{"formula": "five-coordinate site of α-AlF3(01-12)", "case": "ligand transfer F* + AlCl(CH3)2 → CH3* + AlFCl(CH3), which hands CH3 to a top Al atom (originally bonded to 5 F), 1.92 nm² surface cell", "xc": "r2SCAN+rVV10", "length of the new C-Al bond in the product [Å]": 1.96}
{"formula": "fluorinated α-phase Al2O3(0001) with 10.2 F per square nanometre", "case": "ligand transfer F* + Al(CH3)3 → CH3* + AlF(CH3)2, which hands CH3 to a top Al atom (originally bonded to 2 O and 2 F), 1.37 nm² surface cell", "xc": "r2SCAN+rVV10", "remark": "the starting site has a lower form", "length of the new C-Al bond in the product [Å]": 1.91}